Compound	Symmetry	System	Theory	V/N [Å^3/atom]
cubic LiMg2Hg	Fm-3m, #225	-	PBE+D3(BJ)	18.4
PbSn4Te5	I4/mmm	+1% biaxial strain in the (100) plane	DFT-LDA	31.7
orthorhombic HfWO5	Pmn21, #31	(010) plane strained biaxially by -1%	DFT-LDA	13.6
cubic BaReO3	Pm-3m, #221	-	MACE-MPA-0 (machine-learned potential)	13.5